compound	symmetry	case	functional	remark	result
BaSrHf2O6	Imm2	external pressure of 20 GPa	DFT (r2SCAN)	-	hole effective mass (harmonic mean over directions) 0.777 m_0
Al6P5As	P3m1	-	rSCAN	-	hole effective mass (harmonic mean over directions) 0.408 m_0
PbZrO2Se	P4/mmm	-	DFT-PBEsol	-	hole effective mass (harmonic mean over directions) 0.169 m_0
dolomite-type MgCdC2O6	R-3	-	DFT-PBE	doubtful	hole effective mass (harmonic mean over directions) 3.008 m_0
TiGeN2O	Cc	-	WC	-	hole effective mass (harmonic mean over directions) 2.009 m_0
SnSi7C8	Cm	-	DFT (LDA)	-	hole effective mass (harmonic mean over directions) 0.717 m_0
CdMnTe2	Cm	-	PBE+U	-	hole effective mass (harmonic mean over directions) 0.280 m_0; maximum local spin moment 4.571 μB
WMoSSe3	Pmn21	+1% biaxial strain in (010), no Poisson relaxation	GFN1-xTB (tight binding)	-	hole effective mass (harmonic mean over directions) 1.191 m_0
SnGe3O8	Pmmm	-	DFT (LDA)	-	hole effective mass (harmonic mean over directions) 1.492 m_0
PbGeO2	-	sheet	DFT (r2SCAN)	-	hole effective mass (harmonic mean over directions) 1.832 m_0
RbGaH4	I-4m2	-	vdW-DF-cx	-	hole effective mass (harmonic mean over directions) 0.969 m_0
rhombohedral FeF3	R-3c	-	DFT-PBEsol	doubtful	hole effective mass (harmonic mean over directions) 1.297 m_0
VLiI2F	P2/m	-	DFT-PBEsol	doubtful	hole effective mass (harmonic mean over directions) 6.258 m_0
NaLaZr2O6	P4/mmm	-	DFT-PBEsol	doubtful	hole effective mass (harmonic mean over directions) 1.418 m_0
cubic KTaO3	-	ε_biax = +2.4% in the (111) plane	DFT-PBE	doubtful	hole effective mass (harmonic mean over directions) 1.571 m_0
HfTiO4	Pmmm	[100] axis strained uniaxially by -3.6%	DFT (r2SCAN)	-	hole effective mass (harmonic mean over directions) 2.828 m_0; uniaxial stress σ (positive in tension) -15.52 GPa
In3AlPAs3	R3m	+0.75% biaxial strain in the (0001) plane	DFT (LDA)	doubtful: the gap is so narrow that the bands may be inverted	hole effective mass (harmonic mean over directions) 0.056 m_0
Cs2PdF6	Fm-3m	[111] axis strained uniaxially by +1%	SCAN	doubtful	hole effective mass (harmonic mean over directions) 5.263 m_0
Na3CaBiSe4	P-43m	-	DFT-PBEsol	doubtful	hole effective mass (harmonic mean over directions) 1.232 m_0
WMo3Se8	Pmm2	+1.5% biaxial strain in (010), no Poisson relaxation	r²SCAN+rVV10	-	hole effective mass (harmonic mean over directions) 0.853 m_0
Ba2ZrTiO6	P4/mmm	+1.5% uniaxial strain along [110]	optB88-vdW	doubtful	hole effective mass (harmonic mean over directions) 1.293 m_0
Ga2Al2SiO8	Cm	ε_biax = -0.75% in the (001) plane	DFT-PBEsol	-	hole effective mass (harmonic mean over directions) 3.630 m_0; E_strain 1.399 meV atom⁻¹; ⟨σ∥⟩ (tension positive) -2.624 GPa
ScPO4	I-4	-	DFT (r2SCAN)	doubtful	hole effective mass (harmonic mean over directions) 2.075 m_0
Ga4Cl7	R-3m	external pressure of 4 GPa	DFT (r2SCAN)	-	hole effective mass (harmonic mean over directions) 2.022 m_0